Computed values

Ir on Zn's site in MgZn7Se8 in F-43m (an ordered alloy, on the 4b site with 4 Se neighbours at a mean 2.47 Å) was studied in r²SCAN, where its r<sub>min</sub>(Ir–Se), charge state q = -1 equals 2.47 Å and its magnitude of the Ir displacement from its lattice site for defect charge -1 equals 0.24 Å. Within HSE06, zinc-site iridium (Ir<sub>Zn</sub>) in zinc-blende ZnSe in #216 is found to have a r<sub>min</sub>(Ir–Se), charge state q = -1 of 2.43 Å and a magnitude of the Ir displacement from its lattice site for defect charge -1 of 0.37 Å.